At the GAM level, the (110) surface plane of Ru3Ti2Zr [P4/mmm, tetragonal] (6.6 Å thin film) shows a density of electronic states g(E) within roughly 0.2 eV on either side of the Fermi level of 0.808 states/eV per atom.
According to GGA-PBEsol, a (11-20) surface slab of AuFePt2 (t ≈ 8 Å, outermost Au atoms replaced with Li) has a density of electronic states g(E) within roughly 0.2 eV on either side of the Fermi level of 0.776 states/eV per atom, a spin polarisation near the Fermi level of -36.45 % and a maximum site-projected spin moment of 3.114 Bohr magnetons.
According to r²SCAN, the (110) surface of IrCo2Ga [F-43m] (4.1 Å film) has a density of electronic states g(E) within roughly 0.2 eV on either side of the Fermi level of 0.592 states/eV per atom and a maximum site-projected spin moment of 2.165 Bohr magnetons.
At the r²SCAN level, the (001) surface plane of Al5Se8 [F-43m, cubic] (15.6 Å thin film) shows a density of electronic states g(E) within roughly 0.2 eV on either side of the Fermi level of 0.327 states/eV per atom.
According to rVV10, a two-dimensional (2D) nanosheet of GdTe3 [Cmcm, orthorhombic] (2-layer) (remark: doubtful) has a density of electronic states g(E) within roughly 0.2 eV on either side of the Fermi level of 0.333 states/eV per atom and a spin polarisation near the Fermi level of -1.83 %.
At the GGA-PBEsol level, the (110) surface plane of AgSc4Zn5 [P4/mmm, tetragonal] (6.9 Å thin film) shows a density of electronic states g(E) within roughly 0.2 eV on either side of the Fermi level of 0.914 states/eV per atom.
At the r²SCAN level, Al4NiPtRu2 [P4mm, tetragonal] shows a density of electronic states g(E) within roughly 0.2 eV on either side of the Fermi level of 0.366 states/eV per atom.
At the GGA-PBEsol level, ScHfN2 [P4/mmm] shows a density of electronic states g(E) within roughly 0.2 eV on either side of the Fermi level of 0.209 states/eV per atom and a ⟨v_F⟩ of 9.226 10⁵ m/s.
At the r²SCAN level, the (100) surface plane of Au6HfMg5 [C2/m, monoclinic] (7.0 Å thin film) shows a density of electronic states g(E) within roughly 0.2 eV on either side of the Fermi level of 0.410 states/eV per atom.
According to GGA-PBEsol, the (110) surface plane of Cu4ScY5 [P4/mmm, tetragonal] (7.3 Å thin film) has a density of electronic states g(E) within roughly 0.2 eV on either side of the Fermi level of 1.157 states/eV per atom.
At the GGA-PBEsol level, the (010) surface of Mn2Ag2AlS6 [C2/m] (15.2 Å film) shows a density of electronic states g(E) within roughly 0.2 eV on either side of the Fermi level of 0.419 states/eV per atom, a spin polarisation near the Fermi level of -35.47 % and a maximum site-projected spin moment of 2.994 Bohr magnetons.
According to r2SCAN+SOC, the (001) surface of TaAsTe [Immm] (6.4 Å film) (remark: doubtful) has a density of electronic states g(E) within roughly 0.2 eV on either side of the Fermi level of 0.572 states/eV per atom.
At the r²SCAN level, the (10-10) surface plane of Co3SiTa2 [P63/mmc, hexagonal] (12.5 Å thin film) shows a density of electronic states g(E) within roughly 0.2 eV on either side of the Fermi level of 1.011 states/eV per atom.
According to GGA-PBEsol, the (110) surface of rock-salt TmAs [Fm-3m] (6.1 Å film) (remark: doubtful) has a density of electronic states g(E) within roughly 0.2 eV on either side of the Fermi level of 4.501 states/eV per atom.
According to vdW-DF2, the (10-10) surface plane of Ge2Ru3Sc3Si [P-62m, hexagonal] (17.9 Å thin film) has a density of electronic states g(E) within roughly 0.2 eV on either side of the Fermi level of 0.446 states/eV per atom.
At the HSE12s level, the (110) surface plane of AuFeZn [P4/nmm, tetragonal] (8.3 Å thin film) shows a density of electronic states g(E) within roughly 0.2 eV on either side of the Fermi level of 0.307 states/eV per atom, a spin polarisation near the Fermi level of -2.60 % and a maximum site-projected spin moment of 3.402 Bohr magnetons.
At the LDA level, CaAuInGa [C2/m] shows a density of electronic states g(E) within roughly 0.2 eV on either side of the Fermi level of 0.326 states/eV per atom.
According to r2SCAN+D3(BJ)-ATM, the (100) surface of RbK2PtO4 [I-4m2] (9.5 Å film) has a density of electronic states g(E) within roughly 0.2 eV on either side of the Fermi level of 1.414 states/eV per atom.
At the HSE06 level, C3Hf2Zr [I4/mmm, tetragonal] shows a density of electronic states g(E) within roughly 0.2 eV on either side of the Fermi level of 0.093 states/eV per atom.
According to HSE06, the (10-10) surface plane of CuPt3Y2 [P63/mmc, hexagonal] (4.7 Å thin film) has a density of electronic states g(E) within roughly 0.2 eV on either side of the Fermi level of 0.532 states/eV per atom.
At the r2SCAN+rVV10 level, the (001) surface plane of GeRh5Sc6 [Immm, orthorhombic] (13.7 Å thin film) shows a density of electronic states g(E) within roughly 0.2 eV on either side of the Fermi level of 0.520 states/eV per atom.
According to r²SCAN, the (110) surface of Mg4Rh5Ge [P4/mmm] (8.6 Å film) has a density of electronic states g(E) within roughly 0.2 eV on either side of the Fermi level of 0.655 states/eV per atom.
According to HSE06, the (10-10) surface plane of CuRh2Sc4Zn [R-3m, rhombohedral] (5.3 Å thin film) has a density of electronic states g(E) within roughly 0.2 eV on either side of the Fermi level of 0.619 states/eV per atom.
According to GGA-PBEsol, Mg4Au3Ga [P4/mmm] has a density of electronic states g(E) within roughly 0.2 eV on either side of the Fermi level of 0.289 states/eV per atom, an arithmetic mean of the Voigt and Reuss shear moduli of 30.44 GPa, a Young's modulus E in the Hill approximation of 80.94 GPa, a c11 of 99.53 GPa, a c12 of 68.38 GPa and a c13 of 70.16 GPa.
At the r²SCAN level, a (101) film of LaSc5Zn4 (about 10 Å thick (on the ordered crystal's own axes)) shows a density of electronic states g(E) within roughly 0.2 eV on either side of the Fermi level of 1.081 states/eV per atom.
At the LDA level, Ag2Mg2Sn2Sr [R-3m, rhombohedral] shows a density of electronic states g(E) within roughly 0.2 eV on either side of the Fermi level of 0.231 states/eV per atom.
At the HSEsol level, the (110) surface plane of LaMg8 [I4/mmm, tetragonal] (6.8 Å thin film) shows a density of electronic states g(E) within roughly 0.2 eV on either side of the Fermi level of 0.425 states/eV per atom.
At the WC level, the (100) surface plane of Ni2Zr5 [C2/c, monoclinic] (7.6 Å thin film) shows a density of electronic states g(E) within roughly 0.2 eV on either side of the Fermi level of 1.032 states/eV per atom.
According to r²SCAN, Fe2Pt5Rh2 [Fmmm, orthorhombic] has a density of electronic states g(E) within roughly 0.2 eV on either side of the Fermi level of 0.703 states/eV per atom, a spin polarisation near the Fermi level of -6.05 % and a maximum site-projected spin moment of 3.430 Bohr magnetons.
At the r²SCAN level, AgGdSi [P-62m, hexagonal] shows a density of electronic states g(E) within roughly 0.2 eV on either side of the Fermi level of 0.147 states/eV per atom, a spin polarisation near the Fermi level of -1.62 %, an arithmetic mean of the Voigt and Reuss shear moduli of 54.71 GPa, a Young's modulus E in the Hill approximation of 136.7 GPa, a c11 of 148.5 GPa and a c12 of 51.17 GPa.
According to r²SCAN, a (010) surface slab of Au2Y3Zn3 (around 10 Å in thickness, indices relative to the ordered structure's axes, outermost Y exchanged for Gd) has a density of electronic states g(E) within roughly 0.2 eV on either side of the Fermi level of 0.706 states/eV per atom, a spin polarisation near the Fermi level of 5.63 % and a maximum site-projected spin moment of 6.963 Bohr magnetons.
At the GGA-PBEsol level, CuHfPd2 [I4/mmm, tetragonal] shows a density of electronic states g(E) within roughly 0.2 eV on either side of the Fermi level of 0.365 states/eV per atom, a ⟨v_F⟩ of 5.475 10⁵ m/s, an arithmetic mean of the Voigt and Reuss shear moduli of 72.81 GPa, a Young's modulus E in the Hill approximation of 193.4 GPa, a c11 of 239.0 GPa and a c12 of 167.6 GPa.